[PBEsol] In2GaSb3 (Imm2), (100) surface, 4.5 Å film: surface energy = 0.40 J/m²
[PET-MAD-S 1.6 (machine-learned potential)] phenacite-type Ge3N4 (0001), film thickness 6.2 Å: surface energy = 2.18 J/m²